Task: estimate the optB88-vdW//r2SCAN+rVV10 result for the reaction O-H* + Ru(EtCp)(dmpd) → O-Ru(EtCp)* + Hdmpd (Ru(EtCp)(dmpd) = (2,4-dimethylpentadienyl)(ethylcyclopentadienyl)ruthenium) at a full inhibitor layer of trimethoxy(propyl)silane (bound by Si(nPr)(OMe)3 + H* → SiC5H13O2* + CH4O; 2.8 per nm²), less one molecule per cell, on a-SiO$_2$ with a surface OH coverage of 4.1 per nm² (1.45 nm² of surface per supercell) (remark: not checked against measurements; one patch of a glass that a learned potential made; the slab has a lower form).
Answer: TS energy relative to separated reactants -0.12 eV, surface reaction barrier starting from the adsorbed state 1.12 eV, E$_{TS}$(inhibited) − E$_{TS}$(uninhibited), each at its best site 0.71 eV, E(adsorbed products) − E(separated reactants) -0.38 eV and energy of the separated products relative to the separated reactants 1.25 eV

Task: estimate the rev-vdW-DF2//r2SCAN+rVV10 result for the reaction Hf(OtBu)4 → C16H35HfO4* + H* (by C-H scission; Hf(OtBu)4 = tetrakis(tert-butoxo)hafnium) at a full inhibitor layer of (dimethylamino)trimethylsilane (bound by SiMe3(NMe2) → SiC5H14N* + ½ H2; 2.0 per nm²), less one molecule per cell, on clean W(110) (1.48 nm² of surface per supercell) (remark: not checked against measurements).
Answer: TS energy relative to separated reactants -0.41 eV, surface reaction barrier starting from the adsorbed state 0.73 eV, E$_{TS}$(inhibited) − E$_{TS}$(uninhibited), each at its best site 1.82 eV and E(adsorbed products) − E(separated reactants) -1.47 eV